DFT results

Within r²SCAN+rVV10, C11b TaNi2(110) on hexagonal WC(10-11), fit 4 is found to have an interface separation energy of 5.17 J m⁻², a shortest nearest-neighbour distance across the interface of 2.25 Å and a junction contact potential of 0.648 eV. monoclinic Al2O3(100) on cubic GaP(110) was studied in r²SCAN+rVV10, where its interface separation energy equals 0.335 J m⁻², its shortest nearest-neighbour distance across the interface equals 2.99 Å and its interface dipole potential equals 0.385 eV. β-Zr2N2S(0001) on hexagonal MoSe2(0001) was studied in r²SCAN+rVV10, where its interface separation energy equals 0.381 J m⁻², its shortest nearest-neighbour distance across the interface equals 3.09 Å and its interface dipole potential equals 0.0591 eV. Within r²SCAN+rVV10, cubic Nb3Ge(110) on cubic CsCl(110) (remark: this method failed a lab check: work of separation) is found to have an interface separation energy of 0.838 J m⁻². cubic LaH2(111) on fcc Cu(111) was studied in r²SCAN+rVV10, where its interface separation energy equals 2.10 J m⁻², its shortest nearest-neighbour distance across the interface equals 1.79 Å and its junction contact potential equals -2.18 eV. Within r²SCAN+rVV10, Fm-3m BaSe(100) on F-43m GaAs(110) is found to have an interface separation energy of 0.337 J m⁻², a shortest nearest-neighbour distance across the interface of 2.51 Å and an interface dipole potential of -1.08 eV. Within r²SCAN+rVV10, Pnma CaSnO3(001) on Pnma Sb2S3(100) is found to have an interface separation energy of 0.600 J m⁻², a shortest nearest-neighbour distance across the interface of 2.15 Å and an interface dipole potential of -0.488 eV. P6322 CaTa4O11(10-12) on P63/mmc MoS2(0001) was studied in r²SCAN+rVV10, where its interface separation energy equals 0.253 J m⁻², its shortest nearest-neighbour distance across the interface equals 2.84 Å and its interface dipole potential equals 0.706 eV.